DFT results

V₂GdO₄ (Pnma) by r2SCAN => compression modulus 191 GPa
Ni₂MgLa (Pmma) by PBEsol => compression modulus 64 GPa
Nb2Co3Ga (P63/mmc) by r2SCAN => compression modulus 188 GPa
InRu₄Hf₃ (R-3m) by r2SCAN => compression modulus 205 GPa
cubic perovskite CrSrO₃ (Pm-3m) by r2SCAN => compression modulus 194 GPa; vs lab value: bulk modulus 178 GPa (perovskite, 298 K, high-pressure x-ray diffraction)
MgSb₄O₈ (P1) by r2SCAN => compression modulus 26 GPa
Ga₃Pt₈La₃ (C2/m) by r2SCAN+rVV10 => compression modulus 134 GPa
Nb3Mo5 (P4/mmm) by r2SCAN => compression modulus 237 GPa
Co₄TiGe₃ (P4/mmm) by r2SCAN => compression modulus 185 GPa
Ga₆PtRu₅ (Immm) by r2SCAN => compression modulus 223 GPa
SrO2 (I4/mmm) by r2SCAN+rVV10 => compression modulus 92 GPa
Pd4PbSb3 (P-6m2) by r2SCAN => compression modulus 109 GPa